crystal; theory; remark; result
H-transfer step from adsorbed CH₃CH₂CHCH₂ to the Ru(10-11) surface, CH₃CH₂CHCH₂* → CH₃CHCHCH₂* + H*; optB88-vdW//rev-vdW-DF2; the same calculation in rev-vdW-DF2 missed its lab check; "activation barrier relative to the adsorbed reactant 0.19 eV; E_a,app (from the gas-phase reactant) -1.44 eV"
reaction Mo(PhMe)* → Mo(cyclo[C(CH2)CHCHCHCHCH])* + H* on Mo(110); rev-vdW-DF2; this method missed its lab check; activation barrier relative to the adsorbed reactant 0.44 eV
the reaction PH* → H* + P* on Rh(211); RPBE//rev-vdW-DF2; -; activation barrier relative to the adsorbed reactant 0.19 eV
reaction Ir(CH2CHCHCH2)(Cp)* → Ir(Cp)* + CH2CHCHCH2* on Ir(211); RPBE//rev-vdW-DF2; -; "activation barrier relative to the adsorbed reactant 0.14 eV; E_a,app (from the gas-phase reactant) -1.70 eV"